Simulation summary

At the r²SCAN+SOC level, the (11-20) surface plane of strontium platinum arsenide SrPtAs (P-6m2) (6.4 Å film) shows a workfunction of 3.63 eV.
According to HSE06, the (11-20) surface plane of Ca-Cu-Al compound CaCu2Al (R3m) (4.2 Å film) has a workfunction of 3.57 eV.
According to r²SCAN, the (0 1 0) surface plane of niobium vanadium selenide Nb2VSe4 (C2/m) (3.4 Å film) (remark: not the ground state) has a workfunction of 4.50 eV.
At the r²SCAN+SOC level, the (1 0 0) surface plane of W-Rh-Ni compound WRhNi6 (I4/mmm) (3.6 Å film) (remark: doubtful) shows a workfunction of 4.87 eV.
At the GGA-PBEsol level, the CuSbS (0 1 0) surface (Pnma) (7.9 Å film) shows a workfunction of 4.80 eV.
At the GGA-PBEsol level, the (11-20) surface of Zr2InN (R-3m) (6.5 Å film) shows a workfunction of 3.28 eV.
According to HSE06, a thin (100)-oriented layer of strontium palladium silicide SrPd4Si4 (about 8 Å thick (on the ordered crystal's own axes)) has a workfunction of 4.21 eV.
According to r²SCAN, the (11-20) surface plane of strontium nickel copper silicide SrNiCuSi (P-6m2) (6.1 Å film) has a workfunction of 3.30 eV.
According to r²SCAN, the (0 0 1) surface plane of Ag-Zn compound AgZn4 (Immm) (6.8 Å film) has a workfunction of 4.30 eV.
According to HSE06, the (1 0 0) surface plane of gadolinium scandium silicide GdScSi (I4/mmm) (4.2 Å film) has a workfunction of 3.00 eV.
At the HSE06 level, the (1 0 0) surface plane of Ti-Co-Cu compound Ti4CoCu3 (I4mm) (6.4 Å film) shows a workfunction of 4.08 eV.
According to vdW-DF2, the (0001) surface plane of Mg-Ga compound Mg2Ga (P63/mmc) (7.2 Å film) has a workfunction of 3.84 eV.
According to optB86b-vdW, the (0 0 1) surface plane of Mn-Au-Sn compound MnAu2Sn6 (Immm) (14.3 Å film) has a workfunction of 4.54 eV.
According to GGA-PBEsol, a (100) film of Sc2Ni2In (about 7 Å thick (on the ordered crystal's own axes), with Cu for the outermost Ni) has a workfunction of 3.62 eV.
At the HSE06 level, a thin (110)-oriented layer of Sc-Pt-Ag-In compound ScPtAgIn (about 12 Å thick, with Li for the outermost Ag) shows a workfunction of 3.20 eV.
At the HSE06 level, the (1 1 0) surface plane of Ni-Cu-Zn-Al compound NiCuZnAl (P4mm) (4.1 Å film) shows a workfunction of 4.51 eV.
According to r²SCAN, the (1 1 0) surface plane of Rh-Pd compound Rh5Pd (P4/mmm) (7.6 Å film) has a workfunction of 5.10 eV.
At the GGA-PBEsol level, the (110) surface of PtSe (P42/m) (11.9 Å film) shows a workfunction of 4.80 eV.
According to SG4, a (100) film of Au2Ag3 (about 10 Å thick, with Cd for the outermost Ag) has a workfunction of 4.38 eV.
At the GGA-PBEsol level, the (0001) surface of Sr2PtIn6 (P-3m1) (12.6 Å film) shows a workfunction of 4.21 eV.
At the r²SCAN level, the (10-10) surface plane of La-Sc-Ni-Ga compound LaScNi2Ga2 (P-3m1) (11.0 Å film) shows a workfunction of 4.35 eV.
At the SCAN+rVV10 level, the (0 0 1) surface plane of V-Cu-Al compound VCuAl (P4/nmm) (8.4 Å film) shows a workfunction of 4.60 eV.
According to GGA-PBEsol, the (11-20) surface of LiSrZnF6 (P312) (5.1 Å film) has a workfunction of 8.54 eV.
According to HSE06, the (1 1 0) surface plane of iron cobalt antimonide FeCoSb4 (P2/m) (11.2 Å film) (remark: doubtful) has a workfunction of 4.68 eV.